DFT results

optB88-vdW predicts that ordered Ge0.6Si0.4 [No. 166] (biaxially strained by +4.5% in the (0001) plane, cell otherwise fixed) has a calculated energy band gap of 0.0 eV. In experiments on Ge0.6Si0.4 (alloy, amorphous), the optical gap is 1.53 eV (film, hydrogenated (about 10 at.% H), E04 gap (absorption 10^4 cm-1), photothermal deflection spectroscopy).